| Formula | Space group | Theory | Heat of formation [eV atom⁻¹] |
|---|---|---|---|
| BiTeSe$_4$ | #10 | optB86b-vdW | -0.09 |
| Na9Al7O14 | P-3m1 | DFT-r2SCAN | -2.56 |